We ran r2SCAN on BaNi2Ge (space group R-3m, rhombohedral) and found that its volumetric mass density is 6.64 g/cc, its energy above the convex hull of competing phases is 36 meV/atom, its E_coh is 4.18 eV per atom and its electronic DOS g(E_F) is 0.71 per eV per atom.

We ran r2SCAN on Be2SiSe4 (space group I-4, tetragonal) and found that its volumetric mass density is 4.28 g/cc, its energy above the convex hull of competing phases is 56 meV/atom and its E_coh is 3.90 eV per atom.

When tetragonal YOCl is calculated with HSE06, the calculated direct band gap is 6.49 eV.

When rock salt NaH is calculated with HSE06, the calculated bandgap is 4.87 eV.

When Sr3MgGe2O8 (space group P2_1/c, monoclinic) is calculated with r2SCAN, the ΔH_f is -2.67 eV per atom.

We ran Boltzmann equation in PET-MAD, on a structure that the potential relaxed and DFT didn't on M'-LuTaO4 (space group P2/c, monoclinic) (temperature: 300) and found that its κ_C/(κ_P + κ_C) at 300 K (phonon BTE, ML potential) is 6 %, its 4ph share of the total scattering rate of heat-carrying phonons at 300 K (phonon BTE with an ML potential) is 4 % and its phonon MFP at 50% of cumulative κ_L at 300 K from the Boltzmann transport equation with an MLIP is 18.2 nm.

We ran HSE06 on CsAgPdCl6 (space group F-43m, cubic) and found that its calculated direct band gap is 1.29 eV, its volumetric mass density is 3.61 g/cc and its energy above the convex hull of competing phases is 95 meV/atom.

When RaPt2O4 (space group P-1) is calculated with r2SCAN, the ΔH_f is -1.36 eV per atom.